{"formula": "hexagonal CuRu", "sg": "P-6m2, no. 187", "xc": "PET-MAD-S 1.6 (machine-learned potential)", "formation enthalpy [eV atom⁻¹]": 0.29}